{"compound": "triclinic Co2Ni13", "space_group": "P-1", "system": "(2-10) face", "method": "RPBE", "RPBE molecular adsorption energy of H2O [eV]": -0.13}
{"compound": "tetragonal Cu4Si2Zr", "space_group": "P42/mnm", "system": "(211) face", "method": "RPBE", "RPBE molecular adsorption energy of H2O [eV]": -0.66}
{"compound": "tetragonal BeCu3S4", "space_group": "I-42m", "system": "(110) face", "method": "RPBE", "RPBE molecular adsorption energy of H2O [eV]": -0.70}
{"compound": "hexagonal GeN2Ti3", "space_group": "P63/mmc", "system": "(10-10) face", "method": "RPBE", "RPBE molecular adsorption energy of H2O [eV]": -0.43}
{"compound": "tetragonal Co4Fe3", "space_group": "I4/mmm", "system": "(110) face", "method": "RPBE", "RPBE molecular adsorption energy of H2O [eV]": -0.21}
{"compound": "orthorhombic La3Pd4Sb4", "space_group": "Immm", "system": "(107) face", "method": "RPBE", "RPBE molecular adsorption energy of H2O [eV]": -0.58}
{"compound": "tetragonal N4NbTi4", "space_group": "I4/m", "system": "(001) face", "method": "RPBE", "RPBE molecular adsorption energy of H2O [eV]": -0.30}
{"compound": "cubic LiNiRuSi", "space_group": "F-43m", "system": "(110) face", "method": "RPBE", "RPBE molecular adsorption energy of H2O [eV]": -0.46}
{"compound": "Pt4Cu3Ge", "space_group": "I4/mmm", "system": "(114) surface", "method": "RPBE", "RPBE molecular adsorption energy of H2O [eV]": -0.13}
{"compound": "Ti3Re2Ga", "space_group": "P4/mmm", "system": "(001) surface", "method": "RPBE", "RPBE molecular adsorption energy of H2O [eV]": -0.52}
{"compound": "BaCu4Ge2", "space_group": "R-3m", "system": "(0001) surface", "method": "RPBE", "RPBE molecular adsorption energy of H2O [eV]": -0.59}